Crystal	Case	Functional	Remark	Calculated energy gap change due to doping, between the band edges of host character [eV]
carbon-doped AlSb (F-43m) with a dopant concentration of 5.4×10²⁰ atoms/cm³ (3.12% of the aluminum replaced)	periodic array of neutral dopants, at the undoped r2SCAN+rVV10 lattice, no spin-orbit coupling	LAK on r²SCAN geometries	not checked against measurements	-0.022